DFT results

According to r2SCAN+rVV10, tetragonal FeCrF$_{6}$ in P4$_{2}$nm, no. 102 has a calculated density of 3.86 g cm⁻³, an energy above the lowest-energy combination of other phases of 40 meV atom⁻¹ and an E$_{coh}$ per atom of 4.60 eV per atom.